DFT results

The (100) facet of θ-alumina (space group C2/m, no. 12) (17.4 Å film) was studied in DFT (PBE), where its average nearest-neighbor distance equals 1.808 angstrom, its slab thickness d between the centres of the outermost atoms equals 15.56 angstrom and its shortest interatomic contact equals 1.768 angstrom.